crystal; symmetry; method; result
Ti3Co2Pt; P4/mmm; r²SCAN; "average Bader volume of Ti 9.9 Å³; average Bader volume of Co 16.9 Å³; average Bader volume of Pt 21.7 Å³"
BaLaGe; Cmcm; r²SCAN; "average Bader volume of Ba 34.1 Å³; average Bader volume of La 33.4 Å³; average Bader volume of Ge 43.5 Å³"
Ga2Si2O7; C2/m; r²SCAN; "average Bader volume of Ga 7.6 Å³; average Bader volume of Si 2.7 Å³; average Bader volume of O 13.4 Å³"
C20H13BrO2S; P-1; r2SCAN+rVV10; "average Bader volume of C 10.9 Å³; average Bader volume of H 6.4 Å³; average Bader volume of O 16.3 Å³; average Bader volume of S 15.4 Å³; average Bader volume of Br 35.5 Å³"
Y6Ge2PTe3; C2/m; r2SCAN+rVV10; "average Bader volume of Y 16.3 Å³; average Bader volume of Ge 35.2 Å³; average Bader volume of P 32.7 Å³; average Bader volume of Te 40.2 Å³"
La2CdIrO6; P2_1/c; r²SCAN; "average Bader volume of La 17.9 Å³; average Bader volume of Cd 13.4 Å³; average Bader volume of Ir 12.2 Å³; average Bader volume of O 12.5 Å³"
Nb2RhPt; P4/mmm; r²SCAN; "average Bader volume of Nb 13.4 Å³; average Bader volume of Rh 17.0 Å³; average Bader volume of Pt 19.8 Å³"
CaRhGa6; P4/mmm; r²SCAN; "average Bader volume of Ca 14.6 Å³; average Bader volume of Rh 20.2 Å³; average Bader volume of Ga 18.8 Å³"
C32H26CuN8O10; P-1; r2SCAN+rVV10; "average Bader volume of Cu 9.7 Å³; average Bader volume of C 9.7 Å³; average Bader volume of O 16.0 Å³; average Bader volume of N 13.7 Å³; average Bader volume of H 5.3 Å³"
Ti6Ga5Al; C2/m; r²SCAN; "average Bader volume of Ti 12.1 Å³; average Bader volume of Ga 19.5 Å³; average Bader volume of Al 16.1 Å³"
RbSrRhF6; Imma; r²SCAN; "average Bader volume of Rb 27.5 Å³; average Bader volume of Sr 16.7 Å³; average Bader volume of Rh 12.3 Å³; average Bader volume of F 15.6 Å³"
neptunium(IV) fluoride (NpF4); C2/c; r2SCAN+U; "average Bader volume of Np 15.3 Å³; average Bader volume of F 14.5 Å³"
Sr2GeN2; Cmce; r²SCAN; "average Bader volume of Sr 18.1 Å³; average Bader volume of Ge 20.7 Å³; average Bader volume of N 18.6 Å³"
Ti2PdPtCu2Ga2; P-4m2; r²SCAN; "average Bader volume of Ti 9.7 Å³; average Bader volume of Pd 18.9 Å³; average Bader volume of Pt 21.6 Å³; average Bader volume of Cu 13.4 Å³; average Bader volume of Ga 13.5 Å³"
AgCu2SbSe4; I-42m; r²SCAN; "average Bader volume of Ag 23.1 Å³; average Bader volume of Cu 15.4 Å³; average Bader volume of Sb 24.3 Å³; average Bader volume of Se 28.8 Å³"
ordered PdIn0.5Ga0.5; P2_1; r²SCAN; "average Bader volume of Pd 18.0 Å³; average Bader volume of In 16.0 Å³; average Bader volume of Ga 13.6 Å³"
ordered Ta0.5Nb0.5Sb2; Cm; r²SCAN; "average Bader volume of Ta 16.4 Å³; average Bader volume of Nb 15.9 Å³; average Bader volume of Sb 26.2 Å³"
Ba9Nb2O(CN2)N8; P-1; r²SCAN; "average Bader volume of Ba 25.9 Å³; average Bader volume of Nb 12.4 Å³; average Bader volume of C 7.1 Å³; average Bader volume of O 17.6 Å³; average Bader volume of N 19.1 Å³"
CrMnGaN; P-3m1; r²SCAN; "average Bader volume of Cr 10.0 Å³; average Bader volume of Mn 10.1 Å³; average Bader volume of Ga 16.9 Å³; average Bader volume of N 9.8 Å³"
Ag5Ga3; Immm; r²SCAN; "average Bader volume of Ag 17.6 Å³; average Bader volume of Ga 16.3 Å³"
FeCo3; Pm-3m; r²SCAN; "average Bader volume of Fe 10.6 Å³; average Bader volume of Co 11.2 Å³"
YMg3Ni; P2_1/m; r²SCAN; "average Bader volume of Y 18.7 Å³; average Bader volume of Mg 15.3 Å³; average Bader volume of Ni 41.5 Å³"
La2Pt4Si3Sb; P-4m2; r²SCAN; "average Bader volume of La 20.6 Å³; average Bader volume of Pt 23.3 Å³; average Bader volume of Si 13.7 Å³; average Bader volume of Sb 19.1 Å³"
Mn2Cu3Sb4; P6_3/mmc; r²SCAN; "average Bader volume of Mn 11.8 Å³; average Bader volume of Cu 14.0 Å³; average Bader volume of Sb 25.6 Å³"
Pb2Ni(PO4)2; P2_1/c; r2SCAN+U; "average Bader volume of Pb 22.0 Å³; average Bader volume of Ni 8.9 Å³; average Bader volume of P 2.8 Å³; average Bader volume of O 14.4 Å³"
Sc2CrMn3; C2; r²SCAN; "average Bader volume of Sc 12.6 Å³; average Bader volume of Cr 19.5 Å³; average Bader volume of Mn 20.3 Å³"
PtSi64; R-3m; r²SCAN; "average Bader volume of Pt 22.8 Å³; average Bader volume of Si 20.0 Å³"
Ni2PdSn4; R-3m; r²SCAN; "average Bader volume of Ni 14.6 Å³; average Bader volume of Pd 20.0 Å³; average Bader volume of Sn 21.1 Å³"
Mn2Fe(CN)6; P-31m; r²SCAN; "average Bader volume of Mn 10.4 Å³; average Bader volume of Fe 7.8 Å³; average Bader volume of C 10.1 Å³; average Bader volume of N 17.9 Å³"
AgZn(SeO4)2; C2/m; r²SCAN; "average Bader volume of Ag 15.6 Å³; average Bader volume of Zn 8.6 Å³; average Bader volume of Se 8.5 Å³; average Bader volume of O 14.7 Å³"
Y3Ru2Cu; P4/mmm; r²SCAN; "average Bader volume of Y 15.1 Å³; average Bader volume of Ru 25.7 Å³; average Bader volume of Cu 23.4 Å³"
Lu4NiGa12; Im-3m; r²SCAN; "average Bader volume of Lu 14.8 Å³; average Bader volume of Ni 14.7 Å³; average Bader volume of Ga 18.5 Å³"